Fe3PtNi2 in P4/mmm by GGA-PBEsol → atomic volume 11.8 Å³/atom
Rb2CrF5 in P4/mmm, O incorporated on the F sublattice (2-fold site), 1 in 20 by GGA-PBEsol → total magnetic moment per cell 1 Bohr magnetons, maximum atom-resolved spin moment 2.458 Bohr magnetons
Pb5Sn2S7 in P-1 by SOGGA (remark: doubtful: it includes the strain energy of another functional's geometry) → E_form -0.50 eV per atom
Ca2Ni3AlSi4 in P-4m2, Tl substituting for Al, 1 in 4 by HISS → electronic DOS in a window of about ±0.4 eV centered on the Fermi energy 0.282 states/eV per atom
Hg2PoTe in P4/mmm, Ag incorporated on the Po sublattice, 1 in 8 by N12 (remark: doubtful: it includes the strain energy of another functional's geometry) → energy of substitution 0.43 eV
Sc6Ge2PTe3 in C2/m by r²SCAN → calculated electronic band gap 0.00 eV
TiMoSi in P31m by r2SCAN+SOC → electronic DOS in a window of about ±0.4 eV centered on the Fermi energy 0.780 states/eV per atom
YPd9In2 in P4/mmm, neutral interstitial O atom, 24-atom cell by r²SCAN → electronic DOS in a window of about ±0.4 eV centered on the Fermi energy 0.594 states/eV per atom
HfCrAl4 in Pmma, neutral interstitial N atom, 24-atom cell, from the pure elements by MACE-MPA-0 (machine-learned potential) → formation enthalpy -1.54 eV
ordered Ga0.875Al0.125As0.125Sb0.875 in R3m, neutral Al antisite on the Sb site (site 7 of 7), 48-atom cell, from the pure elements by r²SCAN → formation enthalpy 1.73 eV
ordered Zn0.5Hg0.5Se in Cm by PBEsol+D3 → atomic volume 24.6 Å³/atom
Ca2AsH in Cmcm, neutral Ca vacancy (8-fold site), 32-atom cell by r²SCAN → maximum displacement of a host atom from its unrelaxed position 0.262 Å